Computed values

| formula | space group | system | theory | remark | result |
|---|---|---|---|---|---|
| orthorhombic Zn2HgSTe2 | Imm2, no. 44 | using the Cd2HgSTe2 cell parameters | MACE-MPA-0 (machine-learned potential) | without LO-TO splitting | top optical phonon 194 cm-1 |
| tetragonal V2In | I4/mmm, no. 139 | under uniaxial strain of +3% in the [001] direction, other dimensions fixed | optB88-vdW | - | density of states within about 0.2 eV of the Fermi level 0.745 states/eV per atom; mean Fermi velocity 3.427 10⁵ m/s; energy relative to the unstrained cell 7.851 meV/atom; uniaxial stress, positive in tension 5.171 GPa |
| tetragonal PbS2 | I4/mcm, no. 140 | under uniaxial strain of +3.6% in the [100] direction, other dimensions fixed | r2SCAN meta-GGA | - | energy relative to the unstrained cell 7.277 meV/atom; uniaxial stress, positive in tension 2.599 GPa |
| cubic LiAu2Sn | Fm-3m, no. 225 | - | mBEEF | - | energy of formation -0.47 eV/atom |